Computed values

According to r2SCAN meta-GGA, CsFe<sub>4</sub>S<sub>8</sub> (#1) has a ρ<sub>calc</sub> of 2.75 g cm⁻³, a cohesive energy E<sub>c</sub> of 3.80 eV atom⁻¹ and a DOS at E<sub>F</sub> of 0.343 per eV per atom.
At the r2SCAN meta-GGA level, ZrNbSi<sub>2</sub> (#127) shows a ρ<sub>calc</sub> of 6.00 g cm⁻³, a ΔE vs. competing phases of 139 meV per atom, a cohesive energy E<sub>c</sub> of 6.09 eV atom⁻¹ and a DOS at E<sub>F</sub> of 0.44 per eV per atom.
At the r²SCAN+rVV10 level, Mg<sub>3</sub>TiSe<sub>5</sub> (#11) shows a ρ<sub>calc</sub> of 4.45 g cm⁻³, a ΔE vs. competing phases of 45 meV per atom, a cohesive energy E<sub>c</sub> of 4.02 eV atom⁻¹ and a DOS at E<sub>F</sub> of 0.07 per eV per atom.
At the r2SCAN meta-GGA level, K8SrCaW4ReO20(AsO4) (P1) shows a ρ<sub>calc</sub> of 4.01 g cm⁻³, a ΔE vs. competing phases of 34 meV per atom and a cohesive energy E<sub>c</sub> of 5.38 eV atom⁻¹.